Computed values

α-quartz SiO2(10-10) with 7.6 × 10¹⁴ vicinal silanols cm⁻², etch step (*O)2SiF2 + HF(g) + HF(g) → (*O)SiF3 + *OH + HF(g) (HF breaking the Si-O back bond, with a second HF as the proton's relay; once the site has reacted with 1 HF), 1.31 nm² cell | RPBE//r²SCAN+rVV10 (remark: r2SCAN+rVV10 missed its lab check on barriers; a higher saddle may lie on the way) | activation barrier (from the adsorbed state): 2.70 eV | transition-state energy (relative to the separated reactants): 1.86 eV | reverse barrier (from the adsorbed products): 1.45 eV